Compound; Symmetry; System; Functional; Result
CsPdNiF₅; Imma; -; r²SCAN; net magnetic moment 0.00 μB per atom
SmCo₂Ge₂; I4/mmm; ε_biax = -0.8% in the (001) plane; PBEsol; net magnetic moment 1.16 μB per atom
SnGe2Si5; P3m1; +0.8% biaxial strain in the (0001) plane; PBEsol+SOC; density of states within about 0.2 eV of the Fermi level 0.113 states/eV per atom
fluorite-type SrCl₂; -; ε_biax = -2% in the (001) plane; PBE; "hole mass (harmonic mean over directions) 1.049 m_e; energy relative to the unstrained cell 5.658 meV/atom; mean in-plane stress, positive in tension -1.602 GPa"